Calculated properties

r2SCAN meta-GGA run on trigonal Bi₂YNa₂Cs in No. 164 finished: density = 5.26 g/cm³, energy above competing phases = 117 meV/atom, cohesive energy = 2.55 eV/atom